DFT results

Within a dielectric-dependent hybrid+SOC, the junction between SrGeO3 and Bi0.5La0.5GaO3, pseudomorphic on SrTiO3(001) is found to have a valence band discontinuity ΔEv (positive if higher in SrGeO3) of -0.549 eV, a computed Eg(SrGeO3) of 2.206 eV and a computed Eg(La0.5Bi0.5GaO3) of 4.110 eV. Within a dielectric-dependent hybrid+SOC, β-Ga2O3/β-AlIn0.25Ga0.75O3 on β-Ga2O3(001) (remark: this method failed a lab check: barrier for holes) is found to have a valence band discontinuity ΔEv (positive if higher in β-Ga2O3) of 0.138 eV. Al0.375Ga0.625N/Al0.1875Ga0.8125N on GaN(0001) was studied in HSE06+SOC (remark: this method failed a lab check: barrier for holes), where its valence band discontinuity ΔEv (positive if higher in Al0.375Ga0.625N) equals -0.089 eV. LaGa0.75Sc0.25O3/K0.5Na0.5TaO3 on SrTiO3(001) was studied in a dielectric-dependent hybrid+SOC, where its valence band discontinuity ΔEv (positive if higher in LaGa0.75Sc0.25O3) equals 0.121 eV, its computed Eg(LaGa0.75Sc0.25O3) equals 6.551 eV and its computed Eg(K0.5Na0.5TaO3) equals 4.009 eV. Ge0.875Sn0.125/GaP0.625Sb0.375 on Ge(110) was studied in HSE06+SOC, where its valence band discontinuity ΔEv (positive if higher in Ge0.875Sn0.125) equals 0.583 eV and its computed Eg(Ge0.875Sn0.125) equals 0.266 eV. the junction between BaGe0.75Hf0.25O3 and Ag0.5Na0.5NbO3, pseudomorphic on BaGe0.75Hf0.25O3(001) was studied in a dielectric-dependent hybrid+SOC, where its valence band discontinuity ΔEv (positive if higher in BaGe0.75Hf0.25O3) equals -0.403 eV, its computed Eg(BaHf0.25Ge0.75O3) equals 3.598 eV and its computed Eg(Na0.5Ag0.5NbO3) equals 2.624 eV. Within a dielectric-dependent hybrid+SOC, the junction between SrSnO3 and LaLu0.25Al0.75O3, pseudomorphic on GdScO3(001) is found to have a valence band discontinuity ΔEv (positive if higher in SrSnO3) of -0.952 eV, a computed Eg(SrSnO3) of 4.499 eV and a computed Eg(LaAl0.75Lu0.25O3) of 6.114 eV. β-AlGaO3/β-Al0.25In0.25Ga1.5O3 on β-Al0.5Ga1.5O3(010) was studied in a dielectric-dependent hybrid+SOC (remark: this method failed a lab check: barrier for holes), where its valence band discontinuity ΔEv (positive if higher in β-AlGaO3) equals -0.029 eV. Within a dielectric-dependent hybrid+SOC, the junction between KNb0.5Ta0.5O3 and LaScO3, pseudomorphic on LaScO3(001) is found to have a valence band discontinuity ΔEv (positive if higher in KNb0.5Ta0.5O3) of 0.155 eV, a computed Eg(KTa0.5Nb0.5O3) of 3.169 eV and a computed Eg(LaScO3) of 6.168 eV. β-In0.25Ga1.75O3/β-Al1.5In0.5O3 on β-Al1.5In0.5O3(001) was studied in a dielectric-dependent hybrid+SOC (remark: this method failed a lab check: barrier for holes), where its valence band discontinuity ΔEv (positive if higher in β-In0.25Ga1.75O3) equals 0.295 eV. Within a dielectric-dependent hybrid+SOC, β-Al0.75In0.25GaO3/β-Al0.5Ga1.5O3 on β-Al0.5Ga1.5O3(−201) (remark: this method failed a lab check: barrier for holes) is found to have a valence band discontinuity ΔEv (positive if higher in β-Al0.75In0.25GaO3) of 0.108 eV. Al0.3125Ga0.6875N/AlN on Al0.3125Ga0.6875N(0001) was studied in HSE06+SOC (remark: this method failed a lab check: barrier for holes), where its valence band discontinuity ΔEv (positive if higher in Al0.3125Ga0.6875N) equals 0.352 eV.